DFT results

MgMn₂Na₃O₆ (P1)
functional: r2SCAN+U
gap slope with pressure: 0.4 meV/GPa
computed gap slope with log volume: -0.05 eV
computed least direct gap slope with log volume: -0.01 eV
log moment slope with log volume: 0.27
hydrostatic bulk modulus: 118 GPa

AgCaLaSn (F-43m)
functional: DFT (r2SCAN)
reflectance (450 nm): 63 %
reflectance (550 nm): 53 %
reflectance (633 nm): 46 %
reflectance (650 nm): 45 %

Au₃CuGaZn (P2₁/m)
functional: DFT (r2SCAN)
electrons per atom (filled shells, Ga 4s): 1.4
band centre from the Fermi level (filled shells, Ga 4s): -6.74 eV
electrons per atom (filled shells, Ga 4p): 2.6
band centre from the Fermi level (filled shells, Ga 4p): -4.26 eV

As₂Cs₄O₅ (Cm)
functional: r2SCAN+rVV10
formation energy: -1.74 eV/atom